Compound & Case & Method & Remark & Result \\
\hline
Si(100)-(2×1), with one H on each dimer atom & etch step Cl2(g) → Cl (held as an anion, near the surface but with no covalent bond to it) + Cl (on its neighbour Si), with the surface's Si-Si parted (the first reaction of Cl2 near the Si-Si back bond of (*Si)2(*SiH)SiCl), 1.18 nm² cell & r²SCAN+rVV10 & this method missed its lab check on barriers; a lower path may exist; a structure isn't fully relaxed; another bond may react more easily & activation energy Ea, referenced to the adsorbed state 0.55 eV; saddle-point energy relative to the separated reactants 0.28 eV; backward reaction barrier 0.77 eV; overall barrier (largest rise from any state to a later one) 0.55 eV \\
clean Ta(110) surface & surface Ta atom (bonded to 10 Ta, and to Mo and Cl of the adsorbate; level with the adsorbate-free surface's top heavy atom) beside reacted MoCl5 (split into Mo (on Ta) and 5 × Cl (on Ta)), at a coverage of 0.81/nm² & PBEsol ΔSCF on r²SCAN+rVV10 geometries & its lab check passed, but had no case like this; other products may be lower & EB(Ta 4f7/2) (EF = 0, calibrated to one experimental line) 21.88 eV; Ta 4f7/2 binding energy shift relative to the substrate peak 0.32 eV \\
monoclinic ZrO2 & carbon on the oxygen site complexed with strontium on the zirconium site, charge -2, on the O site with 4 Zr at 2.15 to 2.27 Å, atom: Sr with 6 O at 2.30 to 2.50 Å and 1 C at 2.54 Å, part of the defect & HSE06 ΔSCF on r²SCAN geometries & such values missed their lab check, which had only other elements & Sr 3d binding energy minus that of strontium substituting for zirconium in charge state -2 0.26 eV \\
clean Ru(0001) surface & band of the C-H stretch of CH3 bonded to N (the higher in wavenumber of 2 such; 2 modes per cell) at the reacting site before the step NMe2* → MeN=CH2* + H* (earlier: NMe2 is adsorbed alone), supercell cross-section 1.0 nm² & rev-vdW-DF2 & such values missed their lab check in r2SCAN+rVV10 & harmonic freq. (intensity-weighted avg.) 2899 cm⁻¹ \\
reaction RhCp(CO)2* + H* → Rh(CO)2* + CpH* on Rh(211) precovered with 11.2 H per nm² & cell cross-section 1.78 nm^2 & RPBE//rev-vdW-DF2 & an adsorbate's ring lies on the surface, and has nearly left its metal; the barrier may be too low, as DFT didn't follow the whole path; DFT didn't follow the whole path & barrier height from the separately adsorbed reactants 0.76 eV \\
otherwise H-covered Ge(001)-2×1, with its top layer of Si & loss peak (mostly the Si-H stretch of SiH2 bonded to two Ge; the higher in wavenumber of 2 such) in the infrared difference spectrum (after less before, reacting groups only, field normal to the surface, 20 cm-1 line width) of the step Cl* + H* → HCl(g) (with both atoms from the first of two neighbouring top atoms that aren't dimerised (SiH-Cl and SiH-H); each site atom also has an outer H), 2.6 nm² cell & r²SCAN+rVV10 & not checked against measurements; the product may have lower forms & per-cell reduction in infrared intensity IIR, from peak height as a single-line equivalent 6.1 km/mol \\
clean AlAs(110) & neutral Be atom on Al's site, 1.36 nm² cell & r²SCAN+rVV10 & - & mean Be–host bond length ⟨d⟩ at a site in the outermost atomic layer 2.23 Å; average beryllium–host bond length (beryllium in the second atomic layer) 2.28 Å; mean distance from Be in the third atomic layer to its bonded host neighbours 2.30 Å; mean host–Be bond length, layer 4 2.30 Å; mean distance from beryllium in the sixth atomic layer to its bonded host neighbours 2.30 Å \\
single layer of SnS-type SiS & energy-minimized from a polar starting model & r2SCAN & not checked against measurements; the polarization's branch is taken from another method; another form is lower than the polar one & 2D polarisation P∥ parallel to the layer 648 pC/m; effective charge from the dipole moment per metal atom divided by its polar displacement 3.7 e \\
GaN & boron on the gallium site complexed with lithium on the gallium site, total magnetic moment 1 μB for q = -1 and 0 μB for q = -2 & HISS & such values missed their lab check & full width at half maximum of the emission band at 0 K for electron capture at charge -1 0.52 eV; photoluminescence linewidth at 0 K for recombination of a valence-band hole with the defect in charge state -2 0.50 eV \\
Sc segregant at the coincidence interface between Cu(111) and β-Si3N4(0001) & most stable interstitial site, one solute atom per 0.50 nm², matched at 9:1 surface cells, rotated by 0°, Si3N4 strained by -0.3% and -0.3% & r2SCAN & not checked against measurements; an idealized interface, with no sites tried inside the Si3N4 & energy of the segregated solute minus that of the solute on a substitutional site in bulk Cu -1.47 eV \\
amorphous mixed oxide of indium, gallium and zinc in the atomic proportions 3:1:1 & metal with a share of the trapped electrons at an O vacancy (charge 0) & LAK ΔSCF on r²SCAN geometries & not checked against measurements; a learned potential made the glass; some sites may ionize in a larger cell; some sites include a lasting rearrangement of the glass & Ga 2p ⟨ΔEb⟩ over 11 Ga sites (zero at the mean Ga binding energy of the film without defects) -0.27 eV; ΔEB(Ga 2p) relative to the Ga average in the defect-free film (minimum of 11 Ga sites) -0.69 eV; highest Ga 2p core-level shift among 11 Ga sites, relative to the mean Ga 2p binding energy of the defect-free film 0.42 eV; 1σ spread of the Ga 2p core-level binding-energy shift over 11 sites where that atom is Ga 0.35 eV; average Ga 2p chemical shift for gallium bonded to 3 O (7 sites, relative to the mean gallium binding energy in the defect-free film) -0.43 eV; average Ga 2p chemical shift for gallium bonded to 4 O (4 sites, relative to the mean gallium binding energy in the defect-free film) -0.01 eV \\
β-Si3N4(0001) (NH2: 6.0 nm⁻², NH: 6.0 nm⁻²) & band of the free N-H stretch of hydrogen-bonded NH2 bonded to Si (the lower in wavenumber of 2 such; one mode per cell) at the reacting site before the step N-H* + N-Hf(NH2)3* → (N)2Hf(NH2)2* + NH3 (earlier: HfCl4 binds at N-H and loses Cl as HCl, then NH3 replaces the grafted group's Cl with NH2, releasing HCl (three times)), supercell cross-section 1.5 nm² & PBEsol & - & average length of the stretching bonds 1.024 Å \\